{"formula": "a-InGaO (In:Ga = 3:1)", "case": "In atom (bonded to 5 O; 2.86 Å from the defect) at interstitial H (charge -1; as a hydroxyl; nearest metals Ga at 2.4 Å, In at 2.6 Å, In at 2.7 Å, In at 2.8 Å and In at 2.9 Å)", "xc": "r2SCAN", "remark": "not checked against measurements; a learned potential made the glass; metals trap two of the electrons, and in HSE06 such forms are almost never as stable as charge +1; includes a lasting rearrangement of the glass; without the cell's charged background, about 0.2 eV higher per unit of positive charge; with the core hole its sign may differ", "initial-state In 1s binding-energy shift (relative to its element's mean in the defect-free film) [eV]": 0.19, "initial-state In 1s binding-energy shift (relative to the same atom without the defect) [eV]": -0.19}
{"formula": "Si2H6* → 2 SiH3* on the Si-terminated HfSi(210) surface (b < c < a)", "xc": "r2SCAN+rVV10//rev-vdW-DF2", "remark": "the same calculation in rev-vdW-DF2 missed its lab check; an adsorbate has partly split", "activation barrier from the adsorbed reactant [eV]": 0.66}
{"formula": "Ca adatom on free-standing O-doped 1H-MoTe2 monolayer (one upper-face Te replaced by O)", "xc": "RPBE on r2SCAN+rVV10 geometries", "remark": "the same calculation in r2SCAN+rVV10 missed its lab check", "binding energy (at its deepest site, against the free atom, positive if bound) [eV]": 1.73, "energy relative to the free atom (at the transition state for passing through) [eV]": 1.59, "energy relative to an adatom on the pristine sheet (at its deepest site) [eV]": -1.27, "energy relative to an adatom on the pristine sheet (at the transition state for passing through) [eV]": 2.05}
{"formula": "(10-10) surface of fluorinated wurtzite-type ZnO, 11.9 F atoms/nm²", "case": "ligand transfer F* + MoO2Cl2 → Cl* + MoO2FCl, which hands Cl to a top Zn atom (originally bonded to 4 F and 1 O), surface area of 1.34 nm² per cell", "xc": "ωB97M-V//r2SCAN+rVV10", "remark": "r2SCAN+rVV10 missed its lab check on barriers; a lower path may exist; other bonds change too; the surface is metastable, as it has a lower form", "activation barrier (from the adsorbed state) [eV]": 0.37, "transition-state energy (relative to the separated reactants) [eV]": -0.52, "reverse barrier (from the adsorbed products) [eV]": 0.01}
{"formula": "reaction MoF5(g) + 5/4 SiHCl3(g) + 5/4 H2(g) → Mo(s) + 5/4 SiF4(g) + 15/4 HCl(g)", "xc": "ωB97M-V with measured sublimation enthalpies", "remark": "this method missed its lab check", "reaction enthalpy at 298 K [eV]": -4.29}
{"formula": "an SnS-type monolayer of SiS", "case": "relaxed from a polar start", "xc": "r2SCAN+rVV10", "remark": "not checked against measurements; the polarization's branch is taken from another method; another form is lower than the polar one", "in-plane 2D polarization [pC/m]": 647, "effective charge of a metal atom over its polar displacement [e]": 3.8}
{"formula": "SiMe3Cl adsorbed on a free monolayer of MoSe2", "case": "undissociated, 0.66 molecules/nm²", "xc": "r2SCAN+rVV10", "remark": "not checked against measurements", "adsorption energy (negative if bound) [eV]": -0.37}
{"formula": "N on O's site with added H near the interface of amorphous SiO2 on amorphous InGaZnO4 (model 2)", "case": "6.4 Å into the amorphous InGaZnO4 from interface 1", "xc": "HSE06", "remark": "one site in one model; includes a wider rearrangement of the stack; an unsure charge correction; its depth differs with its charge; not checked against measurements", "binding energy (positive if bound) relative to a free H atom (charge +5 before and after) [eV]": 4.36, "binding energy (positive if bound) relative to a free H atom (Fermi level at the VBM of amorphous InGaZnO4) [eV]": 5.20, "binding energy (positive if bound) relative to a free H atom (Fermi level at mid-gap of amorphous InGaZnO4) [eV]": 3.96}
{"formula": "zinc-blende InP", "case": "phosphorus-on-indium antisite adjacent to a beryllium-on-indium substitution (P_In–Be_In), minimum-energy configuration at every charge state", "xc": "HSE06", "lowest principal value of the elastic dipole (positive if it expands the crystal) (charge 0) [eV]": -19.1, "middle principal value of the elastic dipole (positive if it expands the crystal) (charge 0) [eV]": -18.7, "highest principal value of the elastic dipole (positive if it expands the crystal) (charge 0) [eV]": -9.5}
{"formula": "amorphous In-Ga-Zn oxide (In:Ga:Zn = 1:2:1)", "case": "O atom (neighbours Ga at 1.82 Å (which has 4 O), Ga at 1.95 Å (5 O), Ga at 1.98 Å (5 O)), defect-free, quenched sample 8, 1 eV broadening, energy scale calibrated to ZnO's measured peak", "xc": "LAK with a full core hole on r2SCAN geometries", "remark": "not checked against measurements; a learned potential made the glass", "peak cross-section of the O K-edge absorption (1st of 3 peaks) [Mb]": 1.03, "peak cross-section of the O K-edge absorption (2nd of 3 peaks) [Mb]": 0.81, "peak cross-section of the O K-edge absorption (3rd of 3 peaks) [Mb]": 0.37}
{"formula": "a-InZnO (In:Zn = 5:1)", "case": "O atom (bonded to 2 In and 1 Zn; 3.68 Å from the defect) at two interstitial H from a split H2 (charge 0; as one H on metal and a hydroxyl; the metals nearest to either H are In at 1.8 Å, Zn at 2.3 Å, In at 2.6 Å, In at 2.8 Å and In at 3.2 Å)", "xc": "LAK on r2SCAN geometries", "remark": "such values missed their lab check; a learned potential made the glass", "quadrupole coupling C_Q of ¹⁷O [MHz]": 2.38}
{"formula": "gas-phase dissociative electron attachment e⁻ + SiMe3(OtBu) → SiMe3⁻ + OtBu", "xc": "CCSD(T)//ωB97X-D3(BJ)", "remark": "not checked against measurements", "thermochemical threshold energy at 0 K [eV]": 4.24}
{"formula": "(0001) slab in vacuum with 6 cation layers cleaved from bulk wurtzite GaN (space group P6_3mc)", "case": "2×2 cell (35 Å²), adsorbed ion pairs at 2 per cell, F⁻ on the positive face, H⁺ on the negative face", "xc": "r2SCAN+rVV10", "remark": "not checked against measurements; unsure, as the film's gap is nearly or fully closed in r2SCAN+rVV10; includes the effect of the field from its faces' net charge", "excess energy per surface area (mean of both faces, relative to the crystal and free HF at 0 K) [J/m²]": 1.122, "energy relative to the bulk wurtzite (P63mc) phase and free HF at 0 K [meV per cation]": 205.0, "energy change from the bare film (per pair of charges put on the faces, taking up HF, negative if favorable) [eV]": -5.228}
{"formula": "formation of SiH2CH3* and H* from SiH3CH3* on the Co/Si-terminated CoSi(100) slab with CH2CHCH2 preadsorbed at a surface density of 3.4 nm⁻²", "case": "in-plane cell area 1.17 nm²", "xc": "r2SCAN+rVV10//rev-vdW-DF2", "remark": "the same calculation in rev-vdW-DF2 missed its lab check on clean surfaces' barriers; the barrier may be too high, as the path starts above the reactants' lowest state; the layer rearranges into a higher form than its reference, and a lower one may exist; the slab's lower magnetic state isn't used", "energy of the transition state relative to the gas-phase reactant [eV]": -0.58, "energy of the transition state less that on the clean surface, both relative to the gas [eV]": 0.66}
{"formula": "hydroxyl-covered monoclinic ZrO2(-111) with a bridging OH density of 4.5 × 10¹⁴ cm⁻²", "case": "C atom (bonded to 3 H and C) of intact adsorbed HexSH, 0.75 nm⁻² coverage", "xc": "r2SCAN on r2SCAN+rVV10 geometries", "remark": "at best metastable, as a reacted form is lower", "Bader charge of C (ground state) [e]": -0.01, "Bader charge of C (with the core hole, counting its charge) [e]": -1.14, "adsorbate's gain of Bader electrons with the core hole (which overstates the charge transfer)": 0.08}
{"formula": "aqueous oxidation of the Si-P bond of SiH2(OH)-PH2 (a cluster model of phosphorus-doped silicon) by H2SO5", "case": "3 extra explicit H2O, preassociated etchant at 1 mol/L, multistep oxidation", "xc": "r2SCAN-D4/SMD//B3LYP-D4", "remark": "this method missed its lab check; the change with temperature is unreliable; B3LYP-D4 and ωB97M-V disagree, so the saddle may be misplaced", "log10 of the Eyring rate per bond in s⁻¹ (80 °C, 1 mol/L of preassociated etchant)": 5.3, "log10 of the Eyring rate per bond in s⁻¹ (130 °C, 1 mol/L of preassociated etchant)": 5.1}
{"formula": "decomposition of surface-bound SiH2OC(CH3)(CHC(CH3)(O)) to adsorbed acetylacetonate and adsorbed SiH2 on ruthenium (10-11)", "case": "acac: acetylacetonate", "xc": "harmonic transition-state theory on optB88-vdW//rev-vdW-DF2", "remark": "the same calculation in rev-vdW-DF2 missed its lab check on barriers; the barrier may be too low, as DFT didn't follow the whole path", "log10 of the forward rate constant in s⁻¹ (200 °C)": 12.1, "log10 of the forward rate constant in s⁻¹ (300 °C)": 12.3, "log10 of the forward rate constant in s⁻¹ (400 °C)": 12.5}
{"formula": "Si(111), with one H on each top Si atom", "case": "etch step Br2(g) → Br (on a further Si) + Br (on a further Si), with the surface's Si-Si parted, and Si-H formed (the first reaction of Br2 near the Ge-Si back bond of (*Si)GeBr3), 1.15 nm² cell", "xc": "rev-vdW-DF2//r2SCAN+rVV10", "remark": "not checked against measurements", "adsorption energy before reaction (negative if bound) [eV]": -0.44, "reaction energy (from the separated reactants to the product) [eV]": -0.07}
{"formula": "an N vacancy near the interface of Si3N4 on the polar faces of Al0.25Ga0.75N", "case": "1.4 Å into the Al0.25Ga0.75N from interface 1, the metal face, (0001), of Al0.25Ga0.75N against Si3N4", "xc": "r2SCAN", "remark": "one site in one model; a metastable level in HSE06; the same calculation in HSE06 missed its lab check", "transition level above valence band of Al0.25Ga0.75N (+3/+2) [eV]": 0.14, "transition level above valence band of Al0.25Ga0.75N (+2/+1) [eV]": 0.04}
{"formula": "a-GaZnO (Ga:Zn = 1:5)", "case": "Zn atom (neighbours O at 1.94, 1.95 and 1.97 Å; H at 1.79 Å; nearest metal Zn at 3.04 Å; 1.79 Å from the defect) at an O vacancy holding one H (charge 0; as H on metal; the missing O was bonded to 1 Ga and 3 Zn; nearest metals Zn at 1.6 Å, Ga at 1.9 Å, Zn at 2.3 Å, Zn at 2.3 Å and Ga at 3.2 Å)", "xc": "r2SCAN", "remark": "not checked against measurements; a learned potential made the glass; it may ionize in a larger cell; the isotropic part lacks core polarization; this form is never the stable one in HSE06", "isotropic ⁶⁷Zn hyperfine coupling [MHz]": 32.6, "principal ⁶⁷Zn hyperfine value (smallest in size) [MHz]": 28.2, "principal ⁶⁷Zn hyperfine value (middle in size) [MHz]": 29.9, "principal ⁶⁷Zn hyperfine value (largest in size) [MHz]": 39.5}
{"formula": "glassy Si4O5N2", "case": "reaction Si-O + H2 → Si-H + H-O of one molecule with one Si-O bond, one typical bond, r = 1.62 Å, θ(Si–O–Si) = 124°, nearest neighbors of attacked Si: 3 O and 1 N, of leaving O: 2 Si", "xc": "r2SCAN+rVV10", "remark": "barely checked against measurements; a learned potential made the glass; probably about 0.2 eV too low, to judge by coupled cluster on molecules; the attacked bond doesn't fully break", "transition-state energy (relative to the free gas and the empty glass) [eV]": 2.56, "activation barrier (from the molecule's lowest state beside the bond) [eV]": 2.62}
{"formula": "La-doped polar orthorhombic HfO2 (Pca2₁) with La on 6.25% of cation sites and charge-compensating vacancies on 1.56% of O sites", "case": "(111) film, -3% biaxial strain, Hf30La2O63 SQS cell, homogeneous polarization switching via Pbcm with O crossing the cation planes", "xc": "r2SCAN+rVV10", "remark": "this method missed its lab check; real films switch at far lower fields", "intrinsic coercive field from the path's steepest slope (forward) [MV/cm]": 14.1, "intrinsic coercive field from the path's steepest slope (backward) [MV/cm]": 15.8}
{"formula": "HfO2(-111) (monoclinic, clean surface)", "case": "one impact of a neutral 25 eV Xe atom, incident normal to the surface, aimed at a point 0.1 Å from the highest Hf atom, on a line 1.69 Å from O at the top and 0.10 Å from Hf 0.9 Å under the top, slab at 0 K, depths below the host's highest atom, with negative values above it", "xc": "r2SCAN molecular dynamics", "remark": "one trajectory, not a mean", "depth of the projectile (at 73.1 fs) [Å]": -0.87, "depth of the projectile (at 107.8 fs) [Å]": -1.44, "depth of the projectile (at 140.1 fs) [Å]": -2.03, "depth of the projectile (at 171.7 fs) [Å]": -2.62}
{"formula": "glassy GeS2", "case": "reaction Ge-S + NH3 → Ge-NH2 + H-S of one molecule with one Ge-S bond, attack on the Ge of an GeS3 unit at one 2.14 Å bond chosen for a low saddle point, leaving S shared by 2 Ge with a bridging angle of 100°", "xc": "rev-vdW-DF2 on r2SCAN+rVV10 geometries", "remark": "not checked against measurements; a learned potential made the glass", "energy of the molecule beside the bond before it reacts (relative to the free gas and the empty glass) [eV]": -1.73}
{"formula": "Nb segregant at the Ti-terminated Rh(111)/TiN(111) coincidence interface", "case": "1 solute per 1.00 nm², 16:13 surface unit cell match, twist angle 13.9°, TiN strain -0.4% and -0.4%", "xc": "r2SCAN", "remark": "this method missed its lab check; an idealized interface, with no sites tried inside the TiN; the conductor would break within itself first", "Rice-Wang change in the work of separation per solute atom (negative if embrittling) (solute on the Rh fracture surface) [eV]": -0.51, "change in the work of separation per area (solute on the Rh fracture surface) [J/m²]": -0.08}
{"formula": "SiO2-on-silicon system with (110) substrate orientation", "case": "Si atom (bonded to 3 Si at 2.32 to 2.39 Å; 2.3 Å from the defect's centre; 2.8 Å into the Si from the interface) at a Si vacancy (charge 0; 2.9 Å into the Si from the interface) in a stack", "xc": "HSE06", "remark": "one small model of the interface", "intrinsic-atomic-orbital (IAO) charge of Si (ground state) [e]": -0.12}
{"formula": "reaction SiCl* → Cl* + Si* on Ru/Si-terminated CsCl-type RuSi(110) precovered with 14.4 Si per nm²", "case": "in-plane cell area 0.97 nm²", "xc": "harmonic transition-state theory on r2SCAN+rVV10//rev-vdW-DF2", "remark": "the same calculation in rev-vdW-DF2 missed its lab check on clean surfaces' barriers; the surface itself rearranges; an adsorbed state may be short-lived; the barrier may be too high, as the path starts above the reactants' lowest state; the saddle has no imaginary mode on a rigid slab", "log10 of the forward rate constant in s⁻¹ (200 °C)": -0.8, "log10 of the forward rate constant in s⁻¹ (300 °C)": 1.6, "log10 of the forward rate constant in s⁻¹ (400 °C)": 3.3, "log10 of the backward rate constant in s⁻¹ (300 °C, per site at unit coverages)": 3.4}
{"formula": "TaN", "sg": "P-6m2, hexagonal", "case": "migration of the chlorine interstitial, Cl on the N site with that N atom displaced, slowest direction, in the (001) plane", "xc": "r2SCAN+rVV10 + harmonic transition-state theory on rescaled r2SCAN geometries and vibrations", "remark": "not checked against measurements; the small cell strains the interstitial, raising its energy; the small cell strains the saddle, raising its energy; a lower path may have been missed; most of the impurity would be trapped at vacancies, so a measured diffusivity would be lower; reaching this path from the most stable site may cost more", "log10 of the diffusivity in m²/s (100 °C)": -68.5, "log10 of the diffusivity in m²/s (400 °C)": -40.9, "log10 of the diffusivity in m²/s (800 °C)": -28.1, "activation energy of diffusion (Arrhenius slope at 400 °C) [eV]": 4.58, "log10 of the diffusion prefactor D0 in m²/s (400 °C)": -6.6}
{"formula": "4-atom In cluster on clean beta-phase Si3N4(0001)", "case": "lowest-energy isomer identified, without surface reaction", "xc": "r2SCAN+rVV10", "remark": "this method missed its lab check; the surface is metastable, as it has a lower form", "binding energy per atom against isolated adatoms (positive if bound) [eV]": 0.20, "energy to detach one atom as an isolated adatom [eV]": 0.59, "binding energy per atom against free atoms (positive if bound) [eV]": 3.30, "energy to split into adsorbed clusters of 2 and 2 atoms [eV]": -0.51}
{"formula": "clean NiSi(010) (Pnma setting, b the shortest axis)", "case": "C atom (bonded to 3 C and N; C-C 1.52 to 1.53 Å, C-N 1.53 Å) of intact adsorbed SiH2(NHtBu)2, 0.44 nm⁻² coverage", "xc": "RPBE ΔSCF on r2SCAN+rVV10 geometries", "remark": "not checked against measurements; the thin slab distorts; the surface is metastable, as it has a lower form", "core-level C 1s binding-energy shift (relative to C bonded to N and 3 C in gaseous SiH2(NHtBu)2, after adding the adsorbate-free surface's work function) [eV]": -0.19}
{"formula": "zinc-blende GaAs", "sg": "F-43m, cubic", "case": "nitrogen-on-arsenic substitution adjacent to a magnesium-on-gallium substitution (N_As–Mg_Ga), charge -1, C3v symmetry, local vibrational mode: the 2nd highest of 3, mainly a stretch of Mg-N", "xc": "r2SCAN", "harmonic wavenumber [cm-1]": 480, "harmonic wavenumber (64-site cell, one k-point) [cm-1]": 488, "harmonic wavenumber (¹⁵N in place of ¹⁴N at the defect's N) [cm-1]": 467, "harmonic wavenumber (²⁶Mg in place of ²⁴Mg at the defect's Mg) [cm-1]": 478}
{"formula": "HfB2", "sg": "P6/mmm, hexagonal", "case": "vacancy-assisted manganese migration, occupying the Hf lattice site, associated with a missing Hf atom", "xc": "r2SCAN", "remark": "this method missed its lab check; may not be converged with the cell's size", "activation energy of diffusion at a fixed vacancy concentration [eV]": 5.58}